Simulation summary

Q: What does r2SCAN give for Sb(S) (site 2 of 3) in Zn6S3Se2Te (Cm, No. 8) (substitution level 1/9)?
A: The substitution energy is 2.85 eV.

Q: What does PBEsol give for H(i) (q = 0) in double perovskite cesium sodium yttrium chloride (30 atoms/cell)?
A: The maximum host-atom displacement is 0.167 Å.

Task: estimate the HSE06 result for W(Nb) (site 1 of 2) in Ti3Nb2VN6 (Pmm2, No. 25) (substitution level 1/8).
Answer: net μ_spin per cell 6.583 μB and max. atomic spin moment ms 1.855 μB

Task: estimate the HSE06 result for Pt3CdO6 (Cmmm, No. 65).
Answer: calculated maximum bandgap in the neighbourhood of the Fermi energy 1.233 eV and calculated ε(lowest unoccupied) − ε(highest occupied) 1.233 eV

Q: What does rVV10 give for Bi(Sn) in SrMgAlSn2 (I-4m2, No. 119) (substitution level 1/10)?
A: The density of states N(E) averaged over approximately EF ± 0.4 eV is 0.370 states/eV per atom.

Q: What does r2SCAN give for a (0 0 1) slab of La5Pt2 (C2/c, No. 15) (3.6 Å thin film)?
A: The density of states N(E) averaged over approximately EF ± 0.2 eV is 1.552 states/eV per atom.

Q: What does PBEsol give for Pd6Pt2ZnCd3 (I4mm, No. 107)?
A: The Debye temperature (elastic) is 285.2 K.

Task: estimate the rev-vdW-DF2 result for a (1 0 0) slab of HfPdGa2 (Pnma, No. 62) (9.8 Å thin film).
Answer: workfunction 4.49 eV

Task: estimate the HSE06 result for In(Mg) in MgVO3 (Cmcm, No. 63) (substitution level 1/6).
Answer: substitution energy 4.83 eV

Task: estimate the PBEsol result for Pb(Bi) (8-fold site) in MgLa3Bi5 (P63/mcm, No. 193) (substitution level 1/20).
Answer: density of states N(E) averaged over approximately EF ± 0.4 eV 0.565 states/eV per atom

Task: estimate the HSE06 result for a (11-20) slab of NbPtGe (P-6m2, No. 187) (12.9 Å thin film) (remark: doubtful).
Answer: density of states N(E) averaged over approximately EF ± 0.2 eV 0.543 states/eV per atom

Q: What does PBEsol give for V(Pd) (q = 0) (site 2 of 3) in Mg4NbPd5 (P4/mmm, No. 123) (40 atoms/cell)?
A: The density of states N(E) averaged over approximately EF ± 0.4 eV is 0.407 states/eV per atom.

Task: estimate the HSE06 result for a (100) thin film of LaAu2ZnAl (t ≈ 8 Å, outermost Al atoms replaced with Ge).
Answer: density of states N(E) averaged over approximately EF ± 0.2 eV 0.432 states/eV per atom

Task: estimate the HSE06 result for a (1 0 0) slab of CaCo2Si2N (I4/mmm, No. 139) (5.5 Å thin film).
Answer: calculated band gap Eg 0.00 eV

Q: What does PBEsol give for Nb(Ti) (q = 0) in TiNbWN3 (P3m1, No. 156) (supercell size: 24 atoms, reference: pure elements)?
A: The formation energy E_f is 0.87 eV.

Q: What does r2SCAN give for Ga2In2B2AsSb5 (Pmm2, No. 25)?
A: The E_f is 0.04 eV/atom.